DFT results

α-cristobalite SiO2(101) with 4.9 single silanols per nm², N atom (in C16H41N4Nb; bonded to H, 2 C and Nb; donating an H bond to O; N-C 1.48 to 1.50 Å, N-Nb 2.29 Å) of reacted Nb(NtBu)(NEt2)3 (turned into C16H41N4Nb (with H2 from the slab, on O)), coverage 0.61 per nm² by r2SCAN ΔSCF on r2SCAN+rVV10 geometries (remark: not checked against measurements; other products may be lower) → core-level N 1s binding-energy shift (relative to N bonded to 2 C and Nb in gaseous Nb(NtBu)(NEt2)3) 2.16 eV, initial-state part of the N 1s shift (relative to N bonded to 2 C and Nb in gaseous Nb(NtBu)(NEt2)3) 2.25 eV, final-state (screening) part of the N 1s shift (relative to N bonded to 2 C and Nb in gaseous Nb(NtBu)(NEt2)3) -0.09 eV
beta-Si3N4 [P63/m], Mg on Si's site next to P on Si's site, charge -1, atom: N with 1 P at 1.57 Å, 1 Si at 1.70 Å and 1 Mg at 1.98 Å, 1.6 Å from the defect by PBEsol ΔSCF on r2SCAN geometries (remark: such values missed their lab check) → N 1s core-level shift relative to the same site in the perfect crystal -0.90 eV, ΔE_B(N 1s) relative to the perfect-crystal N site average -0.81 eV